compound, space group, functional, result, observed
AgMg2AlTe4, I-42m, r2SCAN+rVV10, elastic stiffness C11 55.7 GPa; elastic stiffness C12 37.2 GPa; elastic stiffness C13 37.6 GPa; elastic stiffness C33 54.0 GPa; elastic stiffness C44 19.8 GPa; elastic stiffness C66 20.7 GPa, -
YGaIrO6, P-31c, r²SCAN, Weiss temperature θW -356 K, -
C20H15BrN2OS, P-1, r2SCAN+rVV10, N 2p orbital occupancy per atom 3.5; barycentre of the filled part of the N 2p band referenced to the valence band edge Ev -6.20 eV; S 3p orbital occupancy per atom 4.3; barycentre of the filled part of the S 3p band referenced to the valence band edge Ev -1.31 eV; Br 4p orbital occupancy per atom 5.0; barycentre of the filled part of the Br 4p band referenced to the valence band edge Ev -2.52 eV, -
HfZrSnC, P63mc, r²SCAN, ε2^inter(3 eV) 15; ε2^inter(5 eV) 12, -
Ba3Mg7In2, P2/m, r²SCAN, "Drude plasma frequency 3.12 eV; vF,rms 4.45 ×10⁵ m/s; ρ·λ 24.2 ×10⁻¹⁶ Ω m²; smallest intraband plasma frequency 2.22 eV; ħω_p (max) 3.49 eV; ρ0λ along the best axis 18.4 ×10⁻¹⁶ Ω m²", -
Sm(NH2SO3)3·2H2O, P-1, r2SCAN+rVV10, bulk elastic modulus 31 GPa, -
MgMn5Cr(PO4)6, P1, r2SCAN+U, μ0M 0.24 T, -
Sr2Pt(OH)8, P21/c, r2SCAN shifted to the HSE06 gap, refractive index at 589 nm approximately along c* 1.77; b-axis refractive index at 589 nm 1.78; n(589 nm) at 10° from the a axis 1.79, -
Fe(BF4)3, P63/m, r2SCAN+U+rVV10, Fe 3d orbital occupancy per atom 5.5; barycentre of the filled part of the Fe 3d band referenced to the valence band edge Ev -6.17 eV; B 2p orbital occupancy per atom 0.8; barycentre of the filled part of the B 2p band referenced to the valence band edge Ev -4.48 eV; F 2p orbital occupancy per atom 5.5; barycentre of the filled part of the F 2p band referenced to the valence band edge Ev -2.36 eV, -
ZnS, P3m1, HSE06 + spin-orbit coupling, me* (lightest direction) 0.21 mₑ; me* (heaviest direction) 0.25 mₑ; electron effective mass for density of states calculations 0.20 mₑ; effective density of states in the conduction band at 300 K 2.3e+18 cm^-3; mh 1.3 mₑ; effective mass of holes mh along the lowest-mass direction 1.1 mₑ, "ZnS (phase not stated): electron mass = 0.28 m_e (at Γ); ZnS (wurtzite, P63mc): hole mass = 0.6 m_e"
Ba2PdCu3, Fmmm, r²SCAN, worst-axis resistivity scaling figure of merit ρ0 × λ 33.9 ×10⁻¹⁶ Ω m², -
V5Pt4Ga, P4/mmm, r²SCAN, maximum spin moment within an atomic sphere 1.60 Bohr magnetons, -
Y2Ir4CuSi3, P-4m2, r²SCAN, ε′(633 nm) -0.20; imaginary part of the dielectric constant at a wavelength of 633 nm 24, -
BaCaIn2I6, R3, r2SCAN+rVV10, "calculated direct gap Eg,dir with spin-orbit coupling included 3.09 eV", -
AgBiCdF6, P-6, HSE, calculated band gap 4.95 eV, -
BaIn2Sn9, R-3m, r²SCAN, wavelength of the dip in R(λ) 560 nm; reflectance at the local minimum of the reflection spectrum 71 %, -